Calculated properties

Crystal	Space group	Case	Functional	Result
cesium gold antimonide Cs3Au3Sb2	R-3m	gap: HSE06, wavelength: 589, thickness: 500	an independent-particle absorption spectrum (r2SCAN+rVV10, shifted to HSE06's gap)	calculated absorption onset offset E_onset − Eg 0.17 eV; polarization anisotropy of the absorption onset 0.01 eV; abs. coeff. (589 nm) 1.91 per μm; photovoltaic efficiency limit for an absorber thickness of 500 nm 21.7 %; index of refraction n for 589 nm light 3.66; birefringence Δn at 589 nm 0.158
cesium iron oxide CsFeO2	Fd-3m	gap: HSE06, wavelength: 589, thickness: 500	an independent-particle absorption spectrum (r2SCAN+U, shifted to HSE06's gap)	calculated absorption onset offset E_onset − Eg 0.09 eV; polarization anisotropy of the absorption onset 0.00 eV; abs. coeff. (589 nm) 0.00 per μm; photovoltaic efficiency limit for an absorber thickness of 500 nm 0.0 %; νd 24.2
RbAg2VS4	Ama2	gap: HSE06, wavelength: 589, thickness: 500	an independent-particle absorption spectrum (r2SCAN+rVV10, shifted to HSE06's gap)	calculated absorption onset offset E_onset − Eg 0.21 eV; polarization anisotropy of the absorption onset 0.01 eV; abs. coeff. (589 nm) 0.99 per μm; photovoltaic efficiency limit for an absorber thickness of 500 nm 18.8 %; index of refraction n for 589 nm light 2.98; birefringence Δn at 589 nm 0.165
H6N2P4S4	P1	gap: HSE06, wavelength: 589, thickness: 500	an independent-particle absorption spectrum (r2SCAN+D4, shifted to HSE06's gap)	calculated absorption onset offset E_onset − Eg 0.34 eV; polarization anisotropy of the absorption onset 0.16 eV; abs. coeff. (589 nm) 0.00 per μm; photovoltaic efficiency limit for an absorber thickness of 500 nm 1.0 %; index of refraction n for 589 nm light 2.24; birefringence Δn at 589 nm 0.087